Calculated properties

adsorbed SiH4 on Mo(110) by rev-vdW-DF2 (remark: this method missed its lab check on binding energies; some starts fell apart, so it may be short-lived) -> adsorption Gibbs free energy ΔG_ads(T, p) at T = 200 °C and p = 10 Pa, harmonic approximation -1.36 eV, adsorption Gibbs free energy ΔG_ads(T, p) at T = 300 °C and p = 10 Pa, harmonic approximation -1.12 eV, adsorption Gibbs free energy ΔG_ads(T, p) at T = 400 °C and p = 10 Pa, harmonic approximation -0.89 eV
Au_Pd in free-standing monolayer penta-PdS2 by HSE06 (remark: such sites, shapes and spins missed their lab check) -> net spin magnetic moment (q = -1) 0.0 μ_B, nearest-neighbor Au–S distance in charge state -1 2.32 Å, Bader net charge on gold in charge state -1 0.21 e
scission of RhCl(CO)* into Rh(CO)* and Cl* on Si-terminated MnP-type RhSi(011) (cell axes ordered b < a < c) by r²SCAN+rVV10//rev-vdW-DF2 (remark: this method puts whole depositions too far uphill) -> ΔE_rxn (species adsorbed separately) -0.21 eV
non-crystalline In–Ga–Zn oxide with [In]:[Ga]:[Zn] = 3:1:2, O atom (bonded to 2 In, 1 Ga and 1 Zn; 2.34 Å from the defect) at an O vacancy holding one H (charge +1; as H on metal; the missing O was bonded to 2 In, 1 Ga and 1 Zn; nearest metals Zn at 2.0 Å, In at 2.1 Å, Ga at 2.3 Å, In at 2.5 Å and Zn at 3.2 Å) by HSE06 on r²SCAN geometries (remark: such values missed their lab check; a learned potential made the glass) -> oxygen-17 quadrupolar coupling C_Q 2.43 MHz
CH3C(CH2)NC(CH3)NC(CH2)CH3* ⟶ CH3C(CH2)NC(CH3)NC(CH2)CH2* + H* at the Ni-terminated (100) facet of δ-phase Ni2Si (lattice constants b < a < c) by optB88-vdW//rev-vdW-DF2 (remark: not checked against measurements) -> ΔE_rxn (species adsorbed separately) 0.36 eV
non-crystalline In–Ga–Zn oxide with [In]:[Ga]:[Zn] = 1:3:6, Ga atom (neighbours O at 1.84, 1.85 and 1.93 Å; nearest metal Zn at 2.99 Å; 1.85 Å from the defect) with the most spin in its sphere at an O vacancy (charge +1; the missing O was bonded to 2 Ga and 2 Zn; nearest metals Ga at 1.8 Å, Zn at 1.9 Å, Ga at 2.4 Å, Zn at 2.4 Å and Ga at 3.5 Å) by r2SCAN (remark: not checked against measurements; a learned potential made the glass; this method's Ga and In couplings were 30 to 70% too small in two measured radicals; the isotropic part lacks core polarization; this form is never the stable one in HSE06) -> isotropic hyperfine coupling a_iso of gallium-69 2504 MHz, principal value of A(⁶⁹Ga) with the smallest magnitude 2430 MHz, gallium-69 principal hyperfine parameter A of intermediate magnitude 2432 MHz, ⁶⁹Ga HFC tensor principal value of greatest magnitude 2649 MHz
clean Pt(111), one impact of a neutral 4 eV Xe atom, 45° off normal, 0 K slab, initial line of flight 1.84 and 1.91 Å from two Pt atoms of the top layer, depth z positive into the slab from the outermost host atom by r²SCAN molecular dynamics (remark: one trajectory, not a mean) -> nearest-neighbor distance of the projectile at t = 142.7 fs 2.38 Å, nearest-neighbor distance of the projectile at t = 172.7 fs 2.65 Å, nearest-neighbor distance of the projectile at t = 244.7 fs 2.84 Å, nearest-neighbor distance of the projectile at t = 316.7 fs 3.53 Å, nearest-neighbor distance of the projectile at t = 388.7 fs 4.10 Å, nearest-neighbor distance of the projectile at t = 460.7 fs 4.75 Å
pristine rutile TiO2(110) after adsorption of 1.7 HBr/nm², 1.15 nm² slab cell by HSE06//r²SCAN+rVV10 (remark: sensitive to the slab's thickness) -> vacuum-level shift ΔE_vac from the unmodified surface, with the slab-interior potential as reference 0.29 eV
monoclinic HfO2 (space group P21/c), Y on Hf's site, with the pure elements as reservoirs by r²SCAN with HSE06 band edges (remark: not checked against measurements) -> formation energy ΔE_f with the Fermi level at the center of the bandgap 0.84 eV, preferred defect charge q with the electron chemical potential at mid-gap -1 e
elementary step cyclo[C(CH2CH3)(SiH2)CHCHCHCH]* → C5H4Et* + SiH2* on the silicon-terminated NiSi2(111) surface by RPBE//rev-vdW-DF2 (remark: not checked against measurements) -> ΔE_rxn (species adsorbed separately) -0.27 eV
Co atom inserted into amorphous TiO2, q = +2 e, averaged over the simulation cells by PBEsol on r²SCAN geometries (remark: not checked against measurements; a learned potential made the glass; a saddle is unconfirmed) -> migration energy barrier to a distance of 10 Å, referenced to the lowest site 1.64 eV
bare Ru(0001), surface Ru atom (bonded to 9 Ru, and to O of the adsorbate; level with the adsorbate-free surface's top heavy atom; one of 3 alike) beside the adsorbed product of the step Cu(acac)2 → Cu(acac)* + acac*, coverage 0.99 per nm² by RPBE ΔSCF on r²SCAN+rVV10 geometries (remark: its lab check passed, but had no case like this; the product may have lower forms) -> Ru 3d5/2 core-level binding energy relative to E_F (calibrated against one experimental peak) 279.90 eV, ΔBE(Ru 3d5/2) vs. the substrate peak -0.10 eV
the reaction Cu(hfac)* → Cu* + hfac* on Cu(111), hfac: hexafluoroacetylacetonate by harmonic transition-state theory on RPBE//rev-vdW-DF2 -> lg(k_fwd/s⁻¹) at 200 °C 1.6, lg(k_fwd/s⁻¹) at 300 °C 3.6, lg(k_fwd/s⁻¹) at 400 °C 5.0, log10(k_rev/s⁻¹) at 300 °C, per site at unit coverages 12.4
gaseous Ru(CO)(CNMe)⁻, doublet, anion of: carbonyl(methyl isocyanide)ruthenium by ωB97X-D3(BJ) -> Hirshfeld partial charge on ruthenium -0.15 e, net Hirshfeld charge on coordinated CO -0.42 e, Hirshfeld charge on the methyl isocyanide ligand -0.43 e, Hirshfeld spin density on Ru 0.62, Hirshfeld spin density on the CO ligand 0.17, Hirshfeld spin population on the methyl isocyanide ligand 0.21
α-cristobalite SiO2(101) slab bearing 4.9 single silanols (≡Si-OH) per square nanometer of surface, band of the C-O stretch of CO bonded to Mo (the lower in wavenumber of 2 such; 4 modes per cell) at the reacting site after the step Mo(CO)6 → Mo(CO)5* + CO, 1.6 nm² per periodic cell by rev-vdW-DF2 (remark: not checked against measurements; the product may have lower forms) -> surface-normal component of the infrared intensity per cell 760 km/mol
dissociation of adsorbed CpH into adsorbed Cp and H on Hf/N-terminated HfN(100) by optB88-vdW//rev-vdW-DF2 (remark: not checked against measurements; the program warned about an electronic state) -> ΔE_rxn (species adsorbed separately) -0.63 eV
ordered Hf0.5Zr0.5O2 (space group Pc), Mn dopant on a Hf site (Mn_Hf), total spin moment of 4 μB in the -1 charge state and 5 μB in the -2 charge state by DD-r²SCAN (remark: such values missed their lab check) -> relaxation energy in charge state -1, from the equilibrium geometry of charge state -2 1.41 eV, HR factor, q = -1, starting at the q = -2 geometry 32, ħω_eff, charge state q = -1, along the -1/-2 configuration coordinate 39 meV, relaxation energy in charge state -2, from the equilibrium geometry of charge state -1 1.57 eV, HR factor, q = -2, starting at the q = -1 geometry 40, ħω_eff, charge state q = -2, along the -1/-2 configuration coordinate 35 meV
bare wurtzite ZnO(10-10), ordered monolayer of the phosphonic acid C4H11O3P (R-PO(OH)2 → RPO3H* + H*, R = butyl, H* on a surface anion) by optB88-vdW on rev-vdW-DF2 geometries (remark: not checked against measurements; a small difference, which magnifies errors; at one density or more, a proton has passed between the heads, so the equation gives their average form) -> grafting energy per additional molecule between grafting densities of 2.98 and 3.98 nm⁻² (negative = favourable) -2.3 eV
carborundum (SiC) (space group P6_3mc), PKA on the C sublattice, 4H structure, one of the nonequivalent lattice sites, 4-fold coordinated by Si, 192-atom simulation cell, T = 0 K, initial velocity along [0.59 -1 0.41 -0.04] at 34° to a nearest-neighbor direction, aimed 0.4 Å wide of the C atom 3.0 Å ahead by r²SCAN molecular dynamics -> max. KE of any other atom (E_PKA = 11.9 eV) 2.1 eV, max. KE of any other atom (E_PKA = 14.3 eV) 2.6 eV, max. KE of any other atom (E_PKA = 17.2 eV) 3.0 eV, max. KE of any other atom (E_PKA = 20.6 eV) 3.4 eV, max. KE of any other atom (E_PKA = 24.8 eV) 3.8 eV, max. KE of any other atom (E_PKA = 27.1 eV) 4.0 eV
an adlayer of Cp on Si-terminated TaSi2(10-12), 2.04 nm² cell by rev-vdW-DF2 (remark: not checked against measurements) -> E_form per adsorbate (mean, 0.5 nm⁻², reference states CH4(g), H2(g)) 5.18 eV, E_form per adsorbate (mean, 1.0 nm⁻², reference states CH4(g), H2(g)) 5.21 eV, E_form per adsorbate (mean, 1.5 nm⁻², reference states CH4(g), H2(g)) 5.32 eV, E_form per adsorbate (mean, 2.0 nm⁻², reference states CH4(g), H2(g)) 5.39 eV, E_form per adsorbate (mean, 2.9 nm⁻², reference states CH4(g), H2(g)) 5.49 eV, E_form per adsorbate (mean, 3.4 nm⁻², reference states CH4(g), H2(g)) 5.54 eV
InGaZnO4 quenched into the amorphous state at 3 K ps⁻¹, O atom (neighbours Zn at 1.95 Å (which has 4 O), Ga at 1.97 Å (4 O), Zn at 2.02 Å (4 O), Zn at 2.18 Å (5 O)), pristine structure from quench run 2, 1 eV line broadening, absolute energy scale set by the measured peak of ZnO by LAK with a full core hole on r²SCAN geometries (remark: not checked against measurements; a learned potential made the glass) -> O K-edge absorption cross section at the 1st of 3 peaks 1.08 Mb, absolute height of the 2nd of 3 peaks in the oxygen K-edge absorption spectrum 1.07 Mb, O K-edge XANES peak cross-section (peak 3 of 3) 0.34 Mb
gas-phase ion-pair formation e⁻ + Ta(OEt)3 → Ta(OEt)2⁺ + OEt⁻ + e⁻ by PBE0-D3(BJ)//ωB97X-D3(BJ) (remark: not checked against measurements; a ground state's spin is unsure) -> thermochemical threshold E_th(0 K) 9.56 eV
POF3 adsorbed on Rh(211) by detailed balance with unit sticking on optB88-vdW//rev-vdW-DF2 (remark: the same calculation in rev-vdW-DF2 missed its lab check on binding energies; some starts fell apart, so it may be short-lived) -> log10 of the thermal desorption rate constant k_des in s⁻¹ at 200 °C 7.6, log10 of the thermal desorption rate constant k_des in s⁻¹ at 300 °C 9.2, log10 of the thermal desorption rate constant k_des in s⁻¹ at 400 °C 10.2
initially bare InP(110), after adsorbing 5.4 F per nm², removal of one surface atom as PF3(g), 1.47 nm² cell by HSE06//r²SCAN+rVV10 (remark: not checked against measurements; a rebuilt layer, which a real surface needn't reach; an upper bound) -> ΔE_rem (minimum over sites found, any ligands supplied by the surface) 3.45 eV
amorphous Ga-Zn-O with Ga:Zn = 5:1, O atom (neighbours Ga at 1.82 Å (which has 4 O), Ga at 1.85 Å (4 O), Ga at 1.95 Å (5 O)), pristine, quenched model 1 by r2SCAN (remark: not checked against measurements; a learned potential made the glass) -> O 1s BE shift (initial state only) vs. mean O BE of the defect-free film 0.57 eV
ligand substitution reaction of [Cd(H2O)7]²⁺ with C6H5O7³⁻ that produces [Cd(C6H5O7)(H2O)5]⁻ and 2 H2O in aqueous medium, ligand, in any protonation state: citrate by ωB97M-V/SMD//B3LYP-D4 with 12 explicit outer waters (remark: this method missed its lab check; the method's mean absolute error on like measurements is 1.8 log units) -> common logarithm of the equilibrium binding constant at 25 °C 9.4, standard reaction Gibbs energy at 25 °C -53.8 kJ mol⁻¹
the gas-phase reaction SiH3CH3 → SiH2CH3 + H by rev-vdW-DF2//PBE0-D3(BJ) (remark: not checked against measurements) -> reaction enthalpy at 298 K 378.7 kJ mol⁻¹
non-crystalline In–Ga–Zn oxide with [In]:[Ga]:[Zn] = 1:2:1, Ga atom (bonded to 4 O; 3.70 Å from the defect) at interstitial H (charge -1; as a hydroxyl; nearest metals Ga at 2.4 Å, Zn at 2.5 Å, Zn at 2.5 Å, In at 2.6 Å and Ga at 2.8 Å) by r2SCAN (remark: such values missed their lab check; a learned potential made the glass; metals trap two of the electrons, and in HSE06 such forms are almost never as stable as charge +1) -> C_Q (e²qQ/h) of ⁷¹Ga -16.1 MHz, quadrupole asymmetry parameter η 0.64
amorphous phase of MgSiO3, reaction Mg-O + H2O → Mg-OH + H-O of one molecule with one Mg-O bond, site: one bond selected for low TS energy, length: 1.91 Å, attacked Mg neighbours: 5 O, leaving O neighbours: 1 Si + 2 Mg, angles to the bond at O: 88°, 170° by rev-vdW-DF2 on r²SCAN+rVV10 geometries (remark: the same calculation in r2SCAN+rVV10 missed its lab check on reaction energies; a learned potential made the glass; other bonds change too; the search is unsure in glasses with a metal; the attacked bond doesn't fully break) -> net reaction energy E_rxn (reference: molecule in vacuum and empty glass matrix, negative values favorable) -0.93 eV
gas-phase ligand exchange Ti(N(CH3)2)3Cp + AlH3 → TiH(N(CH3)2)2Cp + AlH2(N(CH3)2) by ωB97X-D3(BJ) -> internuclear separation of the reacting Ti–N bond in the first reactant 1.91 Å, first-reactant Mayer bond order for the Ti–N bond that undergoes reaction 1.00, Hirshfeld partial charge on the Ti atom of the first reactant 0.44 e, length of the reacting Al–H bond in the second reactant 1.59 Å, BO_Mayer(Al–H) of the reacting bond in reactant 2 0.95, aluminum partial charge in reactant 2 (Hirshfeld scheme) 0.49 e
second transition state in the aqueous cleavage of the Si-O bond of Si(OH)2-O in the ring Si(OH)2O(Si(OH)2O)2 (a cluster model of strained SiO2) by water, 3 further explicit waters, in pure water, associative path; at this point: Si-O breaks and H transfer by ωB97M-V/SMD//B3LYP-D4 -> Wiberg bond order between the central Si and the leaving O 0.41, partial charge on the central Si from IAO population analysis 1.88 e, IAO charge on the leaving O -0.95 e
red copper oxide (Cu2O) (space group Pn-3m), Zr dopant on a Cu site (Zr_Cu) by HSE06 (remark: spin-orbit coupling matters here, and is left out; less sure for a partly filled d or f shell) -> (3+/+) charge transition level above the VBM 0.66 eV, (3+/+) charge transition level below the CBM 1.37 eV